Calculated properties

formula  case  functional  remark  charge state with the lowest formation energy at every Fermi level in the In0.5Ga0.5As gap [e]
Zn replacing Ga near the interface between an Al2O3 overlayer and cation-terminated In0.5Ga0.5As(001)  3.4 Å into the In0.5Ga0.5As from interface 1, the upper cation-terminated (001) face of In0.5Ga0.5As against Al2O3  r²SCAN  one site in one model; shallow levels aren't counted  -1